Calculated properties

With PBEsol, we obtain for Ag substituting for Pt (site 3 of 5) in Pt12Ni3Cu (P4/mmm) (8.33% Ag) (remark: doubtful) a net spin moment of the cell of 3.15 μB. Calculations on Ge1 In2 La3 (#164) with HSE06 yield a computed band gap of 0.00 eV. With LDA, we obtain for Ta incorporated on the In sublattice (TaIn) in thortveitite-type indium disilicate (1/6 substitution) a computed widest gap near the Fermi level of 2.142 eV and a computed gap between filled and empty levels of 0.823 eV. With r2SCAN, we obtain for Ga substituting for Si (3-fold site) in Ca2RuSi2 (C2/m) (1 in 12) a substitution energy of 0.56 eV. Calculations on a neutral vacancy on the As sublattice (VAs) (site 6 of 6) in Al2 As6 Ga3 In1 (#1) (simulation box of 24 atoms) with LDA (remark: doubtful) yield a net spin moment of the cell of 0.000 μB and a largest spin moment on one atom of 0.000 μB. Calculations on the (110) surface plane of Nb5 V1 (#12) (6.1 Å thin film) with HSE06 yield a computed band gap of 0.00 eV. With PBEsol, we obtain for the (110) surface of V4CrMn3 (P4/mmm) (6.0 Å film) (remark: doubtful) a work function of 4.86 eV. With r2SCAN+SOC, we obtain for the (100) surface of TiPt5 (Cmmm) (5.8 Å film) a work function of 5.13 eV.